First-principles data

* RuCoSi2 [P21, #4], (100) surface plane, 13.7 Å film: PBEsol net spin moment 0.07 μB/atom